Relaxed structures from a DFT study of the aqueous cleavage of the Si-Si bond of SiH3-SiH3 (a cluster model of silicon) by OH⁻; 1 further explicit water

They can include metastable forms and fragments. Learned potentials proposed many of the starting structures.

The reactants' complex (9 H, 2 O and 2 Si atoms, charge -1, singlet), relaxed in B3LYP-D4 in a continuum of water:
13
pbc="F F F"
Si 0.255 1.421 -1.186
Si 0.966 1.003 1.012
O -0.193 -2.435 -0.821
O -2.045 -1.437 0.597
H -1.112 0.894 -1.423
H 1.187 0.795 -2.16
H 0.24 2.888 -1.433
H 1.24 -0.441 1.224
H -0.067 1.443 1.987
H 2.217 1.761 1.285
H 0.656 -2.077 -0.524
H -1.262 -1.85 0.035
H -2.082 -1.966 1.406

The products' complex (9 H, 2 O and 2 Si atoms, charge -1, singlet), relaxed in B3LYP-D4 in a continuum of water:
13
pbc="F F F"
Si -2.062 -0.02 -0.179
Si 1.682 -0.754 1.19
O 0.683 1.645 -1.963
O -1.116 1.269 -0.127
H -3.372 0.215 -0.88
H -1.451 -1.191 -0.895
H -2.443 -0.548 1.175
H 0.406 -1.364 1.631
H 1.775 0.639 1.689
H 1.759 -0.764 -0.291
H 1.338 0.943 -1.846
H -0.014 1.472 -1.243
H 2.815 -1.543 1.739

An intermediate (9 H, 2 O and 2 Si atoms, charge -1, singlet), relaxed in B3LYP-D4 in a continuum of water:
13
pbc="F F F"
Si -1.014 -1.093 1.315
Si 2.327 0.933 -0.123
O -2.381 0.592 -1.947
O -0.582 -0.485 -0.162
H -1.036 -0.036 2.36
H -2.375 -1.661 1.166
H -0.081 -2.162 1.758
H 2.693 1.688 1.152
H 3.604 0.104 -0.23
H 2.722 2.026 -1.113
H -2.493 -0.068 -2.647
H -1.73 0.189 -1.326
H 0.347 -0.028 -0.202

An intermediate (9 H, 2 O and 2 Si atoms, charge -1, singlet), relaxed in B3LYP-D4 in a continuum of water:
13
pbc="F F F"
Si 0.397 0.178 1.291
Si 1.048 -1.086 -0.589
O -1.367 0.44 0.751
O -1.57 1.686 -1.603
H -0.062 -0.559 2.519
H 1.918 0.023 1.751
H 0.531 1.673 1.277
H 2.119 -0.365 -1.344
H 1.671 -2.376 -0.159
H 0.016 -1.454 -1.61
H -1.872 -0.387 0.723
H -1.331 1.031 -2.275
H -1.498 1.196 -0.733
